DFT results

ZrSe5 [Cmcm], sheet, 1 layer by r²SCAN+D3(BJ) → workfunction 5.16 eV
PbCdBr2I2 [#12] by N12 → average electron effective mass 0.36 m_e
Sr2AgZn [P4/mmm], neutral Zn vacancy, 32-atom cell, from the pure elements by N12 (remark: doubtful: it includes the strain energy of another functional's geometry) → ΔEf 0.49 eV
AgNCO [P21/m], As substituting for C, 1 in 8 by r²SCAN+D3(BJ) → total spin magnetic moment of the cell 1 Bohr magnetons, largest single-site spin moment (m_max) 0.339 Bohr magnetons
Fe2Co2PtNi3 [#25] by DFT (r2SCAN) → DOS within ~0.4 eV of EF 0.602 states/eV per atom, spin polarization near the Fermi level -56.59 %, largest single-site spin moment (m_max) 3.250 Bohr magnetons
Zr3AlS [#63], Hf_Zr center (15-fold site), 1 of 18 replaced by DFT (LDA) (remark: doubtful: it includes the strain energy of another functional's geometry) → substitution energy 0.22 eV
VHg2Ga [#123] by DFT (PBEsol) → compression modulus 117 GPa
Mg3RhAg2 [#123] by MS1 (remark: doubtful: it includes the strain energy of another functional's geometry) → heat of formation -0.39 eV atom⁻¹
Sc2Zn2Al [#127] by PET-OMAD-S (machine-learned potential) (remark: without LO-TO splitting) → highest phonon wavenumber at q = 0 (without LO–TO splitting) 267 cm-1
(11-20)-oriented V4AuSiC2 surface [#187], film 7.3 angstroms in thickness by r²SCAN+SOC → DOS within ~0.2 eV of EF 0.773 states/eV per atom
Au4In4Te7Se [Cm] by GAM → heat of formation -0.25 eV atom⁻¹
Pb7S3Se2Te2 [#1], Sb_Se center (site 2 of 2), 1 of 4 replaced by DFT (PBEsol) → calculated occupied-unoccupied gap 0.000 eV
(100)-oriented SrCuCrAs2 surface [#119], film 4.0 angstroms in thickness by hybrid DFT (HSE06) → magnetic moment per atom 0.60 Bohr magnetons per atom
Cs3RbBa4As2Sb2 [#107] by DFT (PBEsol) → atomic volume 46.6 Å^3/atom
Si6CSn5 [#5] by WC (remark: doubtful: it includes the strain energy of another functional's geometry) → heat of formation 0.25 eV atom⁻¹
BaSrPtO3 [C2/m] by MACE-MPA-0 (machine-learned potential) → heat of formation -2.11 eV atom⁻¹